First-principles data

tetragonal Pd2ZnAl4 (#123) | r²SCAN | average interband ε₂ between 800 and 2500 nm: 21
orthorhombic PrRu2Al10 (#63) | r²SCAN | average interband ε₂ between 800 and 2500 nm: 32
tetragonal Sr2MgAl3Ge4 (#115) | r²SCAN | average interband ε₂ between 800 and 2500 nm: 11
orthorhombic La4As3S (#65) | r²SCAN+rVV10 | average interband ε₂ between 800 and 2500 nm: 0.56
Ni2Rh2Zn (C2/m) | r²SCAN | average interband ε₂ between 800 and 2500 nm: 64
monoclinic La4BiSb2N2 (#12) | r²SCAN+rVV10 | average interband ε₂ between 800 and 2500 nm: 4.3
tetragonal Hf4ZnGa10Al (#99) | r²SCAN | average interband ε₂ between 800 and 2500 nm: 29
Hf4GaPN2 (P-6m2) | r²SCAN | average interband ε₂ between 800 and 2500 nm: 36
hexagonal Zr3RhIr2Ga3 (#189) | r²SCAN | average interband ε₂ between 800 and 2500 nm: 28
monoclinic Gd2AlGe2 (#15) | r²SCAN | average interband ε₂ between 800 and 2500 nm: 28
tetragonal Nb2Ga (#136) | r²SCAN | average interband ε₂ between 800 and 2500 nm: 65
orthorhombic Y3AlC3 (#51) | r²SCAN+rVV10 | average interband ε₂ between 800 and 2500 nm: 18
monoclinic BaAuSn2 (#15) | r²SCAN | average interband ε₂ between 800 and 2500 nm: 27
Sr3Ga4Si2 (C2/m) | r²SCAN | average interband ε₂ between 800 and 2500 nm: 9.0
TiMnAu4 (P4/mmm) | r²SCAN | average interband ε₂ between 800 and 2500 nm: 28
Ta6Mo2Os (C2/m) | r²SCAN | average interband ε₂ between 800 and 2500 nm: 31